First-principles data

## CdAg2Ge (Fm-3m)
SCAN results
E_form: 0.1 eV/atom

## CuAu-ordered In0.5Ga0.5Sb (P-4m2)
PBE results
E_form: -0.1 eV/atom

## Y2Sc2InN5 (R3m)
LDA results
remark: doubtful: it includes the strain energy of another functional's geometry
E_form: -1.7 eV/atom

## Cr2SeO5 (C2/m)
PBE+U results
E_form: -1.6 eV/atom